Simulation summary

We ran ωB97X-D3(BJ) on the protonolysis channel of the gas-phase Rh(CH$_2$CHCH$_2$)$_3$ + (CH$_3$)$_3$CNH$_2$ reaction leading to Rh((CH$_3$)$_3$CNH)(CH$_2$CHCH$_2$)$_2$ + CH$_3$CHCH$_2$ and found that its Rh–C interatomic distance for the bond that reacts in the first reactant is 2.13 Å, its Mayer bond order of the reacting Rh-C bond in the first reactant is 1.77, its atomic charge of Rh in the first reactant from Hirshfeld population analysis is 0.39 e, its H–N interatomic distance for the bond undergoing reaction in the second reactant is 1.02 Å and its MBO of the reacting H–N bond in reactant 2 is 0.99.